Simulation summary

Compound & Symmetry & System & Functional & Remark & Result \\
\hline
Sb2SnTe4 & R-3m & Pt_Sb, Pt doping level: 25% & HSE & - & theoretical energy gap between occupied and unoccupied states 0.000 eV \\
CuHf4Rh & P4/mmm & - & r²SCAN & - & unit cell dimension a 3.208 Å; unit-cell edge length c 10.86 Å \\
C4HfMoZr2 & R3m & - & N12 & - & DOS near E_F (about ±0.2 eV) 0.246 states/eV per atom \\
F2O2W & Cc & 2D sheet, 2L & HSE & - & E_vac − E_VBM 10.04 eV \\
NbTi3O8 & Immm & neutral O vacancy (site 2 of 3), 36-atom cell, from the pure elements & HSE & doubtful: it includes the strain energy of another functional's geometry & formation energy E_f 5.73 eV \\
SnSe5 & C2/m & sheet, 4 layers & HSE12s & - & theoretical E_g^dir 1.445 eV \\
AgBiCuO3 & Pc & - & AM05 & doubtful: it includes the strain energy of another functional's geometry & ΔH_mix relative to Ag2BiO3 (Pc) and Cu2BiO3 (Pc) 19.70 meV atom⁻¹ \\
BaSr2FeO5 & Immm & (010) surface, 11.7 Å film & LDA & - & DOS near E_F (about ±0.2 eV) 0.180 states/eV per atom; DOS spin polarization near E_F -49.21 %; largest atomic spin magnetic moment 3.553 Bohr magnetons \\
Rb2HgGeSe4 & I-42m & (001) surface, 13.8 Å film & r2SCAN+D3(BJ)+SOC & doubtful: it includes the strain energy of another functional's geometry & E_surf 0.73 J m⁻² \\
(100) B4Nb3 surface & Immm & 6.3 Å thin film & PET-OMat-S (machine-learned potential) & - & E_surf 3.20 J m⁻² \\
(010) AlCl5Y4 surface & C2/m & 7.5 Å thin film & r2SCAN+D3(BJ)-ATM & - & CBM depth below vacuum 2.84 eV \\
Al2OY4 & - & thin film exposing the (100) face, thickness ≈ 11 Å, indices referred to the ordered cell, Sc substituted for the outermost Y & HSE & - & vacuum work function 3.10 eV \\